Computed values

| Crystal | System | Functional | Result |
|---|---|---|---|
| transition state of the gas-phase silylation Ni(CH2CHCH2)Cp + Si2Cl6 → Ni(SiCl3)Cp + SiCl3CH2CHCH2 | step 2 of the 2-step singlet mechanism | ωB97X-D3(BJ) | length of the Ni–C bond that is cleaved in the reaction 2.12 Å; bond order (Mayer) of the Ni–C bond broken on going from reactants to products 0.41; length of the Si-Si bond cleaved in the reaction 3.46 Å; MBO(Si–Si), bond broken by the reaction 0.05; Ni–Si distance (bond formed in the reaction) 2.21 Å; bond order (Mayer) of the Ni–Si bond formed on going from reactants to products 0.85 |
| product complex for the gas-phase protonolysis reaction Ni(CH2CHCH2)2 + HI → Ni(CH2CHCH2)I + CH3CHCH2 | multiplicity = 1 | ωB97X-D3(BJ) | length of the Ni–C bond that is cleaved in the reaction 2.11 Å; bond order (Mayer) of the Ni–C bond broken on going from reactants to products 0.92; length of the H–I bond that is cleaved in the reaction 3.86 Å; bond order (Mayer) of the H–I bond broken on going from reactants to products 0.00; Ni–I distance (bond formed in the reaction) 2.48 Å; bond order (Mayer) of the Ni–I bond formed on going from reactants to products 0.84 |
| gas-phase protolysis Ni(CH2CHCH2)2 + CH3C(O)OH → Ni(CH2CHCH2)(CH3C(O)O) + CH3CHCH2 | - | ωB97X-D3(BJ) | r(Ni–C) of the reacting bond in the first reactant 1.97 Å; Mayer bond order of the reacting Ni-C bond in the first reactant 1.75; Hirshfeld stockholder charge of the first reactant's nickel atom 0.10 e; length of the hydrogen–oxygen bond that reacts in the second reactant 0.97 Å; MBO of the reacting H–O bond in reactant 2 0.95 |